DFT results

r²SCAN run on W at the fcc Rh Σ5 (310)[001] symmetric tilt GB, replacing Rh at the most compressed boundary site, coverage of one solute atom per 0.91 nm² (remark: this method missed its lab check) finished: segregation energy from a substitutional site in bulk Rh (negative if bound) = -0.23 eV